First-principles data

Q: What does r2SCAN meta-GGA give for tetragonal MoTiN2 [P4/mmm]?
A: The calculated density is 7.23 g/cc, the energy relative to the most stable decomposition products is 195 meV per atom, the cohesive energy (E_coh) is 6.02 eV/atom and the N(EF) is 0.47 per eV per atom.

When SnTe (Fm-3m) is measured, the density is 6.445 g/cm³ (single crystal, 300 K) and the cohesive energy is 568 kJ/mol (heats of formation).
Task: estimate the r2SCAN meta-GGA result for rock-salt SnTe [Fm-3m].
Answer: calculated density 6.33 g/cc, energy relative to the most stable decomposition products -31 meV per atom and cohesive energy (E_coh) 3.03 eV/atom